Computed values

| Formula | Symmetry | System | Method | Modulus of rigidity [GPa] | Young's modulus [GPa] |
|---|---|---|---|---|---|
| MoF3 | R-3c | - | r2SCAN | 19 | 44 |
| YTl2NaF6 | Fm-3m | - | PBE | 15.5 | 40 |
| VNbB4 | P6/mmm | - | r2SCAN | 233.5 | 554 |
| VTiBN | Cmcm | - | r2SCAN | 212 | 510 |
| Cr3BO6 | Pnma | - | r²SCAN+U | 123.3 | 311 |
| CuAu-type InMg | - | - | PBE | 13 | 35 |
| Au2Ba | P6/mmm | - | PBE | 16.2 | 43 |
| Be2OsScB2 | Cmmm | nonmagnetic calculation | r2SCAN | 90 | 231 |
| RhNiSe2 | P-3m1 | - | r2SCAN | 30 | 84 |
| BeCo2V | Fm-3m | - | r2SCAN | 125 | 312 |
| CrB-type zirconium monosilicide | - | - | PBE | 93 | 229 |
| TlHgInTe4 | I-4 | - | r²SCAN+rVV10 | 14 | 36 |
| AuRb3Ge4 | Pmmn | - | r²SCAN+rVV10 | 11 | 28 |
| CuKO | I4/mmm | - | r²SCAN+rVV10 | 16 | 42 |
| ZrPa3S4 | Pm-3m | - | r2SCAN | 53 | 141 |
| In2Rh3Lu | P-3m1 | - | r2SCAN | 54.9 | 148 |